Calculated properties

Formula  Space group  Method  B<sub>0</sub> [GPa]
Bi<sub>7</sub>TiSb<sub>24</sub>S<sub>48</sub>  Cm  r²SCAN+rVV10  32
NiZnGa4  I4/mcm  r²SCAN+rVV10  102
C1b MnNiSb  -  r2SCAN  111
fluorite-type rhodium dihydride  -  r2SCAN  204
Mg<sub>2</sub>TaN<sub>3</sub>  Cmc2<sub>1</sub>  r2SCAN  130
Mg3NiGa3  C2/m  r2SCAN  67
LaMgGa<sub>3</sub>  I-4m2  r2SCAN  67
Cu<sub>4</sub>O(PO<sub>4</sub>)<sub>2</sub>  P-1  r2SCAN  84